Computed values

According to DFT-PBE, Zr2ZnGa7 (Pmmm) has a G-modulus of 27 GPa and a Young's modulus of 74 GPa.

At the DFT-PBE level, Zr3V5N4 (Pmm2) (nonmagnetic calculation) shows a G-modulus of 125 GPa and a Young's modulus of 314 GPa.

According to r2SCAN+rVV10, anti-CdCl2-type Cs2O (R-3m) has a G-modulus of 7 GPa and a Young's modulus of 17 GPa.

At the DFT (r2SCAN) level, TiFeBN (Cmcm) shows a G-modulus of 194 GPa and a Young's modulus of 473 GPa.

According to r2SCAN+rVV10, HgPd2Te3 (P-3m1) has a G-modulus of 19 GPa and a Young's modulus of 52 GPa.

At the DFT-PBE level, Sm2ScN3 (P-3m1) shows a G-modulus of 109 GPa and a Young's modulus of 266 GPa.

According to DFT (r2SCAN), stannite-type Cu2MgSnSe4 has a G-modulus of 22 GPa and a Young's modulus of 59 GPa.

According to DFT (r2SCAN), Hf3Pd2CuAl3 (P-62m) has a G-modulus of 53 GPa and a Young's modulus of 143 GPa.

According to DFT (r2SCAN), YPdGe2 (Cmcm) has a G-modulus of 24.9 GPa and a Young's modulus of 69 GPa.

At the DFT (r2SCAN) level, SrBC2Cl (Ama2) shows a G-modulus of 47 GPa and a Young's modulus of 116 GPa.

At the r2SCAN+rVV10 level, BaLaCuS3 (Cmcm) shows a G-modulus of 21 GPa and a Young's modulus of 56 GPa.

According to r2SCAN+rVV10, Tl2Pb2Se3 (R-3m) (nonmagnetic calculation) has a G-modulus of 20 GPa and a Young's modulus of 50 GPa.

At the DFT (r2SCAN) level, Nb3Os5H2 (Cmmm) shows a G-modulus of 123 GPa and a Young's modulus of 324 GPa.

At the r2SCAN+rVV10 level, MoHg2P2S2 (P3m1) shows a G-modulus of 19 GPa and a Young's modulus of 50 GPa.

According to DFT-PBE, MnCr3N4 (P-6m2) has a G-modulus of 198 GPa and a Young's modulus of 490 GPa.

According to DFT-PBE, Zr2Os3Ir (P6_3/mmc) has a G-modulus of 97 GPa and a Young's modulus of 259 GPa.

According to DFT (r2SCAN), LiAlSiC2 (P3m1) has a G-modulus of 83 GPa and a Young's modulus of 199 GPa.

According to DFT (r2SCAN), ThCoAl2Ge (I4mm) has a G-modulus of 64 GPa and a Young's modulus of 161 GPa.

According to DFT (r2SCAN), LiWN2 (P6_3/mmc) (nonmagnetic calculation) has a G-modulus of 80 GPa and a Young's modulus of 208 GPa.

According to DFT (r2SCAN), BaTiTeO6 (P312) has a G-modulus of 41 GPa and a Young's modulus of 108 GPa.

At the DFT (r2SCAN) level, Eu2CdZn (Fm-3m) shows a G-modulus of 22.7 GPa and a Young's modulus of 56.2 GPa.

According to DFT (r2SCAN), ScAlBC (P-3m1) has a G-modulus of 151 GPa and a Young's modulus of 353 GPa.

According to DFT (r2SCAN), GdBS3 (P-1) has a G-modulus of 22 GPa and a Young's modulus of 57 GPa.

According to DFT-PBE, full-Heusler MgPd2Sb has a G-modulus of 29 GPa and a Young's modulus of 79 GPa.